compound & space group & system & functional & remark & result \\
\hline
polar orthorhombic (Pca21) HfO2 with Al on 12.5% of the cation sites and compensating vacancies on 3.12% of the O sites & - & (001) film at +2% biaxial strain, one quasi-random Hf28Al4O62 cell, single domain, axis 1 the long one and 3 along the polarization as counted from fluorite & PBEsol & not checked against measurements; a more distorted form of the stress-free polar phase is lower & elastic constant C11 166 GPa; elastic constant C22 333 GPa; elastic constant C33 294 GPa; elastic constant C23 107 GPa; elastic constant C13 37 GPa; elastic constant C12 67 GPa \\
bare Cu(111) & - & (2,4-dimethylpentadienyl)(ethylcyclopentadienyl)ruthenium adsorbed, 0.88 nm² cell & transition-state theory on rev-vdW-DF2//r2SCAN+rVV10 & this method missed its lab check on desorption; crowded by its periodic images & activation energy for molecular desorption from the Arrhenius equation at 250 °C 0.85 eV; base-10 logarithm of the rate constant for desorption of the intact molecule in s⁻¹ at 150 °C 7.2; base-10 logarithm of the rate constant for desorption of the intact molecule in s⁻¹ at 250 °C 9.2; base-10 logarithm of the rate constant for desorption of the intact molecule in s⁻¹ at 350 °C 10.5; base-10 logarithm of the rate constant for desorption of the intact molecule in s⁻¹ at 450 °C 11.4 \\
zinc-blende indium phosphide & - & S_P, q = +1, n_def = 1 × 10²⁰ cm⁻³, no scattering by free carriers & HSE06 (partly with r2SCAN force constants) + T-matrix and Boltzmann transport & the same calculation in r2SCAN missed its lab check on dopants that give free carriers; the defect's scattering is probably a little low & average defect scattering rate of 0.5 THz phonons from the force-constant difference alone 0.0027 ns⁻¹; average defect scattering rate of 1 THz phonons from the force-constant difference alone 0.090 ns⁻¹; average defect scattering rate of 1.5 THz phonons from the force-constant difference alone 2.0 ns⁻¹; average defect scattering rate of 2 THz phonons from the force-constant difference alone 12 ns⁻¹; average defect scattering rate of 3 THz phonons from the force-constant difference alone 4.0 ns⁻¹ \\
amorphous HfO2 with a surface F density of 6.7 nm⁻² & - & reaction F* + BuSH → SBu* + HF (BuSH = butanethiol), slab cell with a surface area of 1.19 nm² & optB88-vdW//r2SCAN+rVV10 & r2SCAN+rVV10 missed its lab check on barriers; one patch of a glass that a learned potential made; the slab has a lower form & transition-state energy relative to the separated reactants 0.15 eV \\
bare Co(0001) & - & surface Co atom (bonded to 9 Co, and to 2 C of the adsorbate; 0.2 Å above the adsorbate-free surface's top heavy atom) beside intact adsorbed acetylacetone (enol), coverage 1.19 per nm² & RPBE ΔSCF on r2SCAN+rVV10 geometries & its lab check passed, but had no case like this; about the mean of a spin-split line & cobalt 2p3/2 core-electron binding energy shift (ΔCEBE) from the same level in the substrate -0.06 eV \\
amorphous Ir65Si35 & - & melt-quenched & PBEsol & not fully relaxed; a learned potential made the glass & minimum Si–Si interatomic distance 2.52 Å; shortest Si–Ir distance 2.28 Å; minimum Ir–Ir interatomic distance 2.54 Å \\
gas-phase reaction SbH2(OiPr) → SbH3 + Me2CO & - & - & ωB97M-V//PBE0-D3(BJ) & not checked against measurements & ΔH^‡(298 K), single step 216.7 kJ mol⁻¹; G_TS − G_reactants at 298 K and 1 bar, single step 219 kJ mol⁻¹; G_TS − G_reactants at 500 K and 1 bar, single step 219 kJ mol⁻¹; G_TS − G_reactants at 700 K and 1 bar, single step 220 kJ mol⁻¹ \\
Ti (titanium) & P63/mmc & selenium on a titanium site at an I2-type (0001) stacking fault & RPBE on r2SCAN geometries & not checked against measurements; the reference site may not be converged & segregation energy at the site closest to the fault plane (negative = bound) -0.432 eV \\